With the study of doping limits (r²SCAN, against HSE06's band edges), we obtain for Cu$_2$CdSiSe$_2$S$_2$ in C2, #5 a n-type doping limit below the conduction-band bottom of 0.923 eV and a p-type doping limit above the valence-band top of 0.12 eV. Calculations on BaRu$_2$O$_6$ in P-31m, #162 with HSE06 yield a calculated least direct gap of 2.27 eV.